Crystal	Space group	System	Theory	BEEF-vdW adsorption energy of COOH [eV]	ΔΔE_ads(COOH − HCOO) calculated with BEEF-vdW [eV]	BEEF-vdW adsorption energy of HCOO [eV]
CaCu2In	Pmma	(001) surface	BEEF-vdW, on RPBE's structures	-1.15	1.61	-2.76
B2 TiCo	Pm-3m	(110) surface	BEEF-vdW, on RPBE's structures	-2.09	0.98	-3.07